GaPbLiF6 (P-31c, No. 163) was studied in r²SCAN, where its V/N equals 13.5 A^3/atom.
Within r2SCAN+rVV10, BiPd (P6_3/mmc, No. 194) is found to have a ΔE_f of -0.31 eV/atom.
Na3TlPt2Se4 (P21) was studied in HSE06 with spin-orbit coupling, where its HSE06+SOC band gap equals 1.63 eV, its HSE06 spin splitting at the valence band maximum equals 79 meV, its linear spin-splitting coefficient at the valence band maximum (HSE06) equals 0.20 eV Å, its Rashba character of the spin texture around the valence band maximum in HSE06 equals 46 %, its single-axis spin fraction at the valence band edge in HSE06 equals 99 % and its HSE06 overall share of valence-band-edge spins along a single axis equals 99 %.
Within DD-r2SCANH with spin-orbit coupling, PdRb3H3 (P4/mmm, No. 123) is found to have a DD-r2SCANH minimum direct gap minus fundamental gap of 0.26 eV.
Within rev-vdW-DF2, Hg3PoF6 (P1, No. 1) is found to have a V/N of 20.4 A^3/atom.
Within r2SCAN+D4, zirconium tribromide (P6_3/mcm, No. 193) is found to have a V/N of 31.7 A^3/atom.
Within PBEsol, Ga5Pt3As (I-4m2, No. 119) is found to have a ρ_calc of 10.59 g/cm3 and a DOS(E_F) of 0.33 per eV per atom.
silicon dicarbodiimide (P-4, No. 81) was studied in r2SCAN+rVV10, where its net magnetization equals 0.00 μ_B/atom.